When TiTaMoAl [F-43m, cubic] is calculated with PET-OMat-S (machine-learned potential), the volume is 16 Å³/atom.
When MnPtAgSn [F-43m, cubic] is calculated with PBEsol, the volume is 17 Å³/atom.